First-principles data

formula & space group & case & theory & remark & result \\
\hline
BiNb$_2$SbS$_4$ & #164 & - & DFT-r2SCAN & - & cell volume per atom 21.6 Å³ per atom \\
Ti$_8$CN$_7$ & #65 & +1% (001) biaxial strain & DFT-r2SCAN & - & longest C bond length in the first coordination shell 2.124 Å; out-of-plane strain ε$_⊥$ for the (001) orientation -0.417 % \\
TiMo2 & Fmmm & +1.5% biaxial strain in the (010) plane, other dimensions held & EAM (force field) & - & elastic strain energy 10.10 meV atom⁻¹; mean in-plane normal stress in the tension-positive convention 6.416 GPa \\
silver & #12 & +2.4% equibiaxial strain in (001), other strain components zero & rVV10 & - & near-Fermi-level density of states (DOS, window half-width ≈ 0.2 eV) 0.287 states/eV per atom; ⟨v$_F$⟩ 13.69 10⁵ m/s; elastic strain energy 11.54 meV atom⁻¹; mean in-plane normal stress in the tension-positive convention 3.984 GPa \\
ScAlN2 & P3m1 & at 16 GPa & DFT-PBE & - & relative volume variation -12.34 % \\
CoNi$_2$Sn$_6$ & #164 & - & TPSS & - & calculated VBM–CBM gap 0.00 eV \\
Al$_2$B$_3$N$_4$P & #8 & at a pressure of 6 GPa & GLLB-SC & - & calculated direct band gap 1.014 eV \\
osbornite (titanium nitride) & - & - & DFT-r2SCAN & - & near-Fermi-level density of states (DOS, window half-width ≈ 0.2 eV) 0.408 states/eV per atom; ⟨v$_F$⟩ 7.309 10⁵ m/s \\
Ta$_2$W$_2$TiC$_5$ & #139 & - & DFT-r2SCAN & - & formation energy -0.45 eV/atom \\
LuGaO$_3$ & #156 & -3.6% equibiaxial strain in (0001), other strain components zero & DFT-PBEsol & - & shortest bond length from Ga to its first coordination sphere 1.840 Å; longest Ga bond length in the first coordination shell 1.869 Å \\
orthorhombic Sn2AsBr & Amm2 & at 1.5 GPa & DFT (LDA) & doubtful & near-Fermi-level density of states (DOS, window half-width ≈ 0.2 eV) 0.198 states/eV per atom \\
ordered W$_{0.5}$Mo$_{0.5}$Se$_2$ & - & free-standing 2D crystal, both in-plane lattice constants changed by +1% & SCAN & - & ionization potential (IP) 5.47 eV \\
In3GaSe2S2 & P3m1 & at 1.5 GPa & PBE+D3(BJ) & - & cell volume per atom 25.3 Å³ per atom \\
tetragonal lanthanum oxychloride & #129 & +3% (001) biaxial strain & DFT-PBE & - & lowest ω$_{opt}$(Γ) (< 0 if imaginary) 80.24 cm-1; average high-frequency dielectric constant 4.282; static refractive index n(0) averaged over directions 2.069; birefringence Δn (n$_e$ − n$_o$) -0.059 \\
ZnCdSn2O4 & Amm2 & - & DFT-PBE & - & cell volume per atom 16.0 Å³ per atom \\
LiCuHf$_4$S$_8$ & #216 & - & DFT-PBEsol & - & near-Fermi-level density of states (DOS, window half-width ≈ 0.4 eV) 0.336 states/eV per atom \\
scandium tantalate & #2 & uniaxial strain ε = +1.5% along [100] & DFT-PBEsol & - & longest Sc bond length in the first coordination shell 2.228 Å; average strain perpendicular to the loading direction -0.350 % \\
FePtNi6 & P4/mmm & +1% biaxial strain in the (110) plane & DFT-PBEsol & - & unit-cell parameter a 3.555 Å; lattice parameter c 7.143 Å; ρ$_{calc}$ 11.09 g/cm³; mean nearest-neighbor separation 2.473 Å; shortest bond length from Ni to its first coordination sphere 2.466 Å; longest Ni bond length in the first coordination shell 2.574 Å \\
WTaS$_4$ & #187 & at a pressure of 1.5 GPa & optB88-vdW & - & near-Fermi-level density of states (DOS, window half-width ≈ 0.2 eV) 0.399 states/eV per atom \\
TaW$_3$Ag & #8 & at a pressure of 7.5 GPa & SCAN & - & near-Fermi-level density of states (DOS, window half-width ≈ 0.2 eV) 0.593 states/eV per atom \\
perovskite potassium nickel trifluoride & - & -3% (001) biaxial strain & DFT-HSE06 & - & magnetization M 0.00 Bohr magnetons per atom \\
BaSrSnTiO$_6$ & #47 & uniaxial strain ε = +1.5% along [001] & DFT-PBEsol & - & longest Sr bond length in the first coordination shell 2.888 Å; average strain perpendicular to the loading direction -0.358 % \\
ordered NiSi$_{0.25}$Ge$_{0.75}$ & #6 & uniaxial strain ε = +2% along [010] & rSCAN & - & near-Fermi-level density of states (DOS, window half-width ≈ 0.2 eV) 0.266 states/eV per atom \\
MoP & P-6m2 & +1% biaxial strain in the (10-10) plane & SevenNet-l3i5 (machine-learned potential) & - & lowest ω$_{opt}$(Γ) (< 0 if imaginary) 318.2 cm-1 \\